Simulation summary

TiO2 (Pca21) (at 10 GPa) was studied in SCAN (remark: doubtful: it includes the strain energy of another functional's geometry), where its enthalpy relative to the P21/c phase equals 30.08 meV/atom.